DFT results

## tungsten (W) in Pm-3n, Cl_i defect, at 1 bar Cl2, assuming no compound formation
RPBE on rescaled r2SCAN geometries results
remark: not checked against measurements
log₁₀ ceq (dissolved Cl atoms per host atom, T = 100 °C): -92.6
log₁₀ ceq (dissolved Cl atoms per host atom, T = 400 °C): -53.7
log₁₀ ceq (dissolved Cl atoms per host atom, T = 800 °C): -35.6